r²SCAN+rVV10 run on In2MnCuSe4 in I-42m (remark: has imaginary modes) finished: wavenumber of the most imaginary phonon mode = -85 cm⁻¹, high-frequency edge of the phonon DOS = 214 cm⁻¹
r²SCAN+rVV10 run on GST in Cm (remark: has imaginary modes) finished: wavenumber of the most imaginary phonon mode = -61 cm⁻¹
r²SCAN+rVV10 run on Sr4AsNTe in Cmcm (remark: has imaginary modes) finished: wavenumber of the most imaginary phonon mode = -13 cm⁻¹, high-frequency edge of the phonon DOS = 472 cm⁻¹
r2SCAN run on BiSrTeO6 in P-31c (remark: has imaginary modes) finished: wavenumber of the most imaginary phonon mode = -75 cm⁻¹
r2SCAN run on Ti3Sm2BaO10 in Cmcm (remark: has imaginary modes) finished: wavenumber of the most imaginary phonon mode = -131 cm⁻¹, high-frequency edge of the phonon DOS = 878 cm⁻¹, zone-center wavenumber νLO of the highest longitudinal mode = 878 cm⁻¹
r2SCAN run on lanthanum zirconate in Cmc21 (remark: has imaginary modes) finished: wavenumber of the most imaginary phonon mode = -102 cm⁻¹, high-frequency edge of the phonon DOS = 808 cm⁻¹, zone-center wavenumber νLO of the highest longitudinal mode = 771 cm⁻¹
r2SCAN run on stillwellite-type lead borophosphate (remark: has imaginary modes) finished: wavenumber of the most imaginary phonon mode = -33 cm⁻¹, high-frequency edge of the phonon DOS = 1225 cm⁻¹, zone-center wavenumber νLO of the highest longitudinal mode = 1225 cm⁻¹
r2SCAN run on palladium(II) oxychloride in I41/amd (remark: has imaginary modes) finished: wavenumber of the most imaginary phonon mode = -21 cm⁻¹, high-frequency edge of the phonon DOS = 647 cm⁻¹, zone-center wavenumber νLO of the highest longitudinal mode = 647 cm⁻¹